According to r2SCAN on r2SCAN+rVV10 geometries, a free-standing (001) film of 6 cation layers cut from brookite (Pbca) TiO2 (indexed on a 9.2 × 5.4 × 5.1 Å cell, with 1 H2O taken up on each face per 50 Å² cell) (remark: not checked against measurements; these methods wrongly put other TiO2 phases below rutile) has an E$_{rel}$ (refs. bulk P42/mnm rutile and free H$_{2}$O, 0 K) of 161.2 meV per cation and a bulk energy difference ΔE (parent crystal minus P42/mnm rutile) of -28.7 meV per cation.